DFT results

an N vacancy near the interface of SiO2 on Si3N4, 5.0 Å into the amorphous Si3N4 from interface 2, at a site bonded to 3 Si / HISS (remark: one site in one model; the same calculation in HSE06 missed its lab check) / transition level above valence band of amorphous Si3N4 (+1/-1) 1.98 eV